Computed values

crystal; system; theory; Hirshfeld charge on the Cu atom [e]
gaseous Cu(PH3)⁻; singlet, in loosely held pieces, anion of: (phosphine)copper; ωB97X-D3(BJ); -0.86